First-principles data

harmonic transition-state theory on optB88-vdW//rev-vdW-DF2 run on surface step MoCl4* + Si* → MoCl3* + SiCl* on an Mo(110) slab carrying 10.7 preadsorbed Si atoms per nm², surface cell area 1.12 nm² (remark: the same calculation in rev-vdW-DF2 missed its lab check on clean surfaces' barriers; an adsorbed state may be short-lived; the saddle has no imaginary mode on a rigid slab; the surface itself rearranges; a lower minimum lies just before the saddle; may be too fast, as any rise to the separated fragments isn't counted) finished: log10 of the forward rate constant in s⁻¹ (200 °C, per site at unit coverages) = 9.0, log10 of the forward rate constant in s⁻¹ (300 °C, per site at unit coverages) = 9.4, log10 of the forward rate constant in s⁻¹ (400 °C, per site at unit coverages) = 9.6
harmonic transition-state theory on rev-vdW-DF2 run on cyclo[CCH(O)CHCHCH]_ad + O_ad → cyclo[CCCH(O)CHCH]_ad + OH_ad on the (10-15) surface of Ru (remark: this method missed its lab check on barriers) finished: log10 of the forward rate constant in s⁻¹ (200 °C, per site at unit coverages) = -2.2, log10 of the forward rate constant in s⁻¹ (300 °C, per site at unit coverages) = 0.4, log10 of the forward rate constant in s⁻¹ (400 °C, per site at unit coverages) = 2.3, log10 of the backward rate constant in s⁻¹ (300 °C, per site at unit coverages) = 1.8